DFT results

| Compound | Space group | Theory | Net magnetic moment [μB/atom] |
|---|---|---|---|
| V4Co3MgO12 | Im-3 | r²SCAN | 0.65 |